DFT results

formula & space group & method & result \\
\hline
NH4Li(NH3)4PNH2S3·NH3 & P-1 & r2SCAN+rVV10 shifted to the HSE06 gap & onset of direct absorption at 1 per μm 4.83 eV; computed onset above band gap 0.35 eV; onset of direct absorption at 10 per μm 5.46 eV; direct absorption at 589 nm 0.00 per μm; efficiency of an ideal solar cell 0.5 μm thick by direct absorption 0.0 % \\
FeRhAu & Cmcm, orthorhombic & r2SCAN & resistivity times mean free path along worst axis 15.7 ×10⁻¹⁶ Ω m²; spin polarisation of current 64 % \\
C17H11Cl2CuHgN5 & P-1 & r2SCAN+rVV10 & field gradient Vzz (Cu) -11.9 ×10²¹ V/m²; field gradient's asymmetry (Cu) 0.41; quadrupole coupling size (Cu) 63.4 MHz; highest NQR line (Cu) 32.6 MHz \\
La$_3$RhPd$_2$In$_2$Sn & Amm2, orthorhombic & r2SCAN & field gradient Vzz (In) -6.63 ×10²¹ V/m²; field gradient's asymmetry (In) 0.22; quadrupole coupling size (In) 124 MHz; highest NQR line (In) 20.5 MHz; field gradient Vzz (Sn) -10.5 ×10²¹ V/m²; field gradient's asymmetry (Sn) 0.82 \\
C$_{16}$H$_{13}$Cl$_2$N$_3$S & C2/c, monoclinic & r2SCAN+rVV10 & formation energy 0.0 eV per atom \\
BiScSe & P4/nmm & r2SCAN+rVV10 & absorption of a small sphere in water (400 to 700 nm) 24 μm²/μm³; absorption of a small sphere in water (700 to 1350 nm) 6.2 μm²/μm³ \\
BaAl$_2$Sb$_2$O$_7$ & R32, rhombohedral & r2SCAN & shear modulus 24.6 GPa; Young's modulus 65.1 GPa; Poisson ratio 0.32; density 4.39 g/cm³; hydrostatic bulk modulus 58.9 GPa; universal anisotropy index 1.1 \\
LaNi$_4$Sn & Cmmm, orthorhombic & r2SCAN & absorption of a small sphere in water (400 to 700 nm) 22 μm²/μm³; absorption of a small sphere in water (700 to 1350 nm) 5.0 μm²/μm³ \\
C$_{11}$H$_{10}$Cl$_2$N$_2$NiO & P$\bar{1}$, triclinic & r2SCAN+rVV10 & field gradient Vzz (Ni) 9.55 ×10²¹ V/m²; field gradient's asymmetry (Ni) 0.18; quadrupole coupling size (Ni) 37.4 MHz; highest NQR line (Ni) 18.8 MHz; field gradient Vzz (O) 13.3 ×10²¹ V/m²; field gradient's asymmetry (O) 0.10 \\
Mg3Pd13 & Amm2 & r2SCAN & resistivity times mean free path along worst axis 12.2 ×10⁻¹⁶ Ω m² \\
Y$_3$AuC$_2$ & P6$_3$/mmc, hexagonal & r2SCAN & formation energy -0.6 eV per atom \\
Cu3(PO4)2 & P-1 & r2SCAN & elastic constant (C45) -9.5 GPa; elastic constant (C46) 8.4 GPa; elastic constant (C56) -14.4 GPa \\